| crystal | symmetry | method | result |
|---|---|---|---|
| monoclinic InGa2AsTe3 | #8 | r2SCAN+rVV10 | calculated min. direct gap 1.00 eV |
| orthorhombic BaMg2Ge2O7 | #63 | DFT-r2SCAN | ΔEf -2.51 eV/atom |